orthorhombic LiCrO2 in Pnma, orthorhombic
functional: r2SCAN meta-GGA
total magnetic moment per atom: 0.0 μB/atom

orthorhombic ThPtSb3 in Pbcm, orthorhombic
functional: r2SCAN meta-GGA
total magnetic moment per atom: 0.0 μB/atom

triclinic AgCu4Ta3O12 in P-1, triclinic
functional: r2SCAN+U
total magnetic moment per atom: 0.0 μB/atom

orthorhombic HgGeS in Imm2, orthorhombic
functional: r2SCAN+rVV10
total magnetic moment per atom: 0.0 μB/atom

MgHfO3 in R3c
functional: r2SCAN meta-GGA
total magnetic moment per atom: 0.0 μB/atom

cubic Ba6ThO8 in Fm-3m, cubic
functional: r2SCAN meta-GGA
total magnetic moment per atom: 0.0 μB/atom

La3NiO in Pnma
functional: r2SCAN meta-GGA
total magnetic moment per atom: 0.0 μB/atom

L12 PtAu3
functional: r2SCAN meta-GGA
total magnetic moment per atom: 0.0 μB/atom

trigonal ThCu2P2 in P-3m1, trigonal
functional: LAK
total magnetic moment per atom: 0.0 μB/atom

Os2Si in Pnma
functional: r2SCAN meta-GGA
total magnetic moment per atom: 0.0 μB/atom

trigonal RbK2Na6Bi3 in P-3m1, trigonal
functional: r2SCAN+rVV10
total magnetic moment per atom: 0.0 μB/atom

orthorhombic Cs2CuSbSe4 in Fddd, orthorhombic
functional: r2SCAN meta-GGA
total magnetic moment per atom: 0.0 μB/atom